| Compound | Symmetry | Functional | Formation energy [eV per atom] |
|---|---|---|---|
| ordered ZnTe0.5S0.5 | #122 | r2SCAN meta-GGA | -0.7 |